Computed values

Within r²SCAN, Cu4Rh2Ba2P5 in I4/mmm is found to have a calculated density of 6.24 g/cm3, an energy above the convex hull of competing phases of 9 meV atom⁻¹, an atomization energy per atom of 4.37 eV per atom and a density of states at the Fermi level of 0.42 per eV per atom. Experimentally, B2O3 (amorphous, vitreous) has a density of 1.8766 g/cm³ (273 K). Experimentally, B2O3 (phase not stated) has a cohesive energy of 3145.7 kJ/mol, or 6.5206 eV per atom (298 K, standard enthalpy of atomisation). B2O3 in P-6 was studied in r²SCAN, where its calculated density equals 1.63 g/cm3, its energy above the convex hull of competing phases equals 38 meV atom⁻¹ and its atomization energy per atom equals 6.69 eV per atom. Within r2SCAN+rVV10, Bi7YS12 in P21/m is found to have a calculated density of 6.58 g/cm3, an energy above the convex hull of competing phases of 15 meV atom⁻¹ and an atomization energy per atom of 3.64 eV per atom. Within r²SCAN, Pb2Zr5B8 in P-3m1 is found to have a calculated density of 7.88 g/cm3, an energy above the convex hull of competing phases of 54 meV atom⁻¹, an atomization energy per atom of 6.42 eV per atom and a density of states at the Fermi level of 0.26 per eV per atom.